| Formula | Symmetry | System | Functional | Remark | Result | measured |
|---|---|---|---|---|---|---|
| trippkeite copper(II) metaarsenite | - | - | r²SCAN+rVV10 | - | density 4.56 g/cm3; decomposition energy ΔEd (compound minus competing phases) -1 meV per atom; cohesive energy 4.25 eV per atom | density 4.49 g/cm³ (trippkeite, single crystal) |
| monoclinic Li2BaSrBr6 | No. 6 | - | BEEF-vdW | - | calculated Eg 4.39 eV | - |
| RbTlNi4S4 | P4/mmm | - | r²SCAN+rVV10 | - | mean atomic volume 18.2 Å^3/atom | - |
| LuCuAs2 | P4/nmm | - | DFT (r2SCAN) | - | mean atomic volume 17.9 Å^3/atom | - |
| orthorhombic HfOsSi | No. 38 | - | DFT (r2SCAN) | - | calculated Eg 0.00 eV | - |
| Na3AgFe2O6 | C2/m | - | r²SCAN+U | - | formation enthalpy -1.44 eV per atom | - |
| rhombohedral LuAuO2 | No. 166 | - | DFT (r2SCAN) | - | net magnetic moment μ 0.00 Bohr magnetons per atom | - |
| orthorhombic K3NbSe4 | No. 36 | - | DFT-PBE | - | mean atomic volume 34.1 Å^3/atom | - |
| NaLuO2 | I41/amd | gap: HSE06, wavelength: 589, thickness: 500 | an independent-particle absorption spectrum with spin-orbit coupling (PBE, with HSE06's shift) | - | calculated absorption onset relative to the band gap with spin–orbit coupling 0.06 eV; polarization anisotropy of the absorption onset with spin-orbit coupling 0.00 eV; optical absorption coefficient at 589 nm including spin-orbit coupling 0.00 per μm; maximum theoretical photovoltaic efficiency of a 500 nm thick absorber layer including spin-orbit coupling 0.0 %; n(589 nm) with SOC 1.92; optical birefringence at λ = 589 nm with spin-orbit interaction 0.026 | - |
| hexagonal ThAuIn | No. 186 | - | DFT (r2SCAN) | - | formation enthalpy -0.70 eV per atom | - |
| delafossite copper gallium oxide | - | - | DFT (r2SCAN) | - | density 6.30 g/cm3; decomposition energy ΔEd (compound minus competing phases) -12 meV per atom; cohesive energy 4.61 eV per atom | density 6.034 g/cm³ (X-ray) |
| tetragonal Ag2ZnTe2 | No. 137 | - | DFT (r2SCAN) | - | density 6.68 g/cm3; decomposition energy ΔEd (compound minus competing phases) 92 meV per atom; cohesive energy 2.54 eV per atom | - |
| tetragonal BaYCuCoO5 | No. 123 | - | r²SCAN+rVV10 | - | formation enthalpy -2.31 eV per atom | - |
| PbHgF4 | Fddd | - | DFT (r2SCAN) | - | shear modulus 18 GPa; tensile modulus 50 GPa | - |
| orthorhombic LiIrS2 | No. 62 | - | r²SCAN+rVV10 | - | S Bader charge -0.71 e | - |
| In3SbSeS2 | P3m1 | - | r²SCAN+rVV10 | - | density 5.05 g/cm3; decomposition energy ΔEd (compound minus competing phases) 31 meV per atom; cohesive energy 3.36 eV per atom | - |
| tetragonal Ti5Nb8 | No. 87 | - | DFT-PBE | - | formation enthalpy 0.05 eV per atom | - |
| tetragonal Ti5Nb7Cu2 | No. 99 | - | DFT (r2SCAN) | the magnetic order is undecided | net magnetic moment μ 0.15 Bohr magnetons per atom | - |
| monoclinic RhRu2Sb3S3 | No. 7 | - | DFT-PBE | - | net magnetic moment μ 0.00 Bohr magnetons per atom | - |
| LiZnSb | F-43m | - | DFT (r2SCAN) | - | shear modulus 31.6 GPa; tensile modulus 78 GPa | - |
| hexagonal Gd3Ag2AuAl3 | No. 189 | - | DFT (r2SCAN) | - | density 8.29 g/cm3; decomposition energy ΔEd (compound minus competing phases) 22 meV per atom; cohesive energy 4.09 eV per atom; N(EF) 0.49 per eV per atom | - |
| monoclinic RbRu3O5N | No. 11 | - | r²SCAN+rVV10 | - | formation enthalpy -1.03 eV per atom | - |
| hexagonal ZrTiSi | No. 189 | - | DFT (r2SCAN) | - | formation enthalpy -0.84 eV per atom | - |
| orthorhombic HfCuAl | No. 63 | - | DFT (r2SCAN) | - | mean atomic volume 15.8 Å^3/atom | - |